Calculated properties

Within ωB97M-V/SMD//B3LYP-D4, the aqueous cleavage of the Si-H bond of Si-H at a corner of a ten-atom cage cut from silicon and capped with H, as on a (111) face (a cluster model of silicon) by OH⁻ with N(CH3)4⁺ (associative reaction path, 1 M etchant as a preformed complex, 3 added explicit waters) (remark: this method missed its lab check) is found to have an electronic energy of the exit-channel complex relative to the separated-reactant asymptote of -96.0 kJ/mol.

A Zn atom (bonded to 4 O; 3.52 Å from the defect) at an O vacancy with one H 2.1 Å away (charge -1; as H on metal; the missing O was bonded to 3 Ga; the metals nearest to the vacant site are Ga at 1.5 Å, Ga at 1.7 Å, Ga at 2.5 Å, Ga at 3.5 Å and Zn at 3.5 Å) in amorphous ternary oxide containing gallium and zinc in a mole ratio of 5 to 1 was studied in LAK on r²SCAN geometries (remark: such values missed their lab check; a learned potential made the glass; metals trap two of the electrons), where its QCC C_Q for Zn-67 equals 41.7 MHz.

Within RPBE on rescaled r²SCAN geometries, a freestanding 1.9-nm-thick (0001)-oriented thin film of hexagonal VSi2 [P6222] (9-atomic-layer-thick film) is found to have a Fermi-level DOS per atom of 0.621 states/(eV atom).

Within TASK on r²SCAN geometries, rutile GeO2 (P42/mnm) doped with Sb on 4.17% of the Ge sites (1.5×10²¹ cm⁻³) (periodic dopants in the neutral charge state, lattice vectors of the r2SCAN-relaxed undoped host, spin-orbit effects omitted) (remark: not checked against measurements; the Fermi level is uncertain) is found to have an electron Fermi energy referenced to the conduction band edge of 1.174 eV.

(Mg, Ti) co-doped layered hexagonal AlN with 8.33% Mg and 8.33% Ti on the cation sites, layers held flat (wz (0001) in-plane lattice, ε_∥ = +3%, 1 SQS, Al40Mg4Ti4N48) was studied in r2SCAN meta-GGA (remark: not checked against measurements), where its energy referenced to the wurtzite film equals 131.0 meV per formula unit.

Within RPBE//rev-vdW-DF2, the reaction Rh(CH2CHCHCH)(Cp)* → Rh(Cp)* + CH2CHCHCH* on Rh(100) (remark: an adsorbate's ring lies on the surface, and has nearly left its metal; the barrier may be too low, as DFT didn't follow the whole path) is found to have a transition-state energy relative to the adsorbed reactant of 0.64 eV.

a single In adatom on Si(100)-(2×1), with one OH and one H on each dimer, and every OH on the same side of the row was studied in transition-state theory on rev-vdW-DF2 with r²SCAN+rVV10's prefactor (remark: the same calculation in r2SCAN+rVV10 missed its lab check on barriers), where its hop frequency per pathway in the easiest direction at 25 °C equals 270 s⁻¹, its hop frequency per pathway in the easiest direction at 100 °C equals 24000 s⁻¹, its hop frequency per pathway in the easiest direction at 250 °C equals 4.1e+06 s⁻¹ and its hop frequency per pathway in the easiest direction at 400 °C equals 7.1e+07 s⁻¹.

The recoil ejection of Si from the surface of α-cristobalite SiO2(101) with 4.9 Cl per nm² (kick along the outward normal to the Si atom, which has 4 Si-O bonds to the surface and lies 3.37 Å below the highest atom, 1.63 nm² cell at 0 K) was studied in r²SCAN+rVV10 on r²SCAN geometries (remark: not checked against measurements), where its energy to remove a neutral Si atom to infinity without relaxation equals 21.63 eV.